Within PET-OMat-S (machine-learned potential), CaIrSn (P4/nmm, #129) ((001) biaxial strain, ε = -1.5%) (remark: without LO-TO splitting) is found to have a highest zone-center phonon of 209 cm⁻¹.